## CuKO2 (Cmcm, No. 63)
r2SCAN+rVV10 results
density: 3.33 g cm⁻³
signed distance to the hull of all other phases (positive above): -66 meV per atom
atomisation energy per atom: 3.87 eV per atom